{"compound": "the Σ19 (532)[-111] symmetric tilt grain boundary in fcc Ag", "method": "DFT-r2SCAN", "shortest Ag–Ag interatomic distance [Å]": 2.69}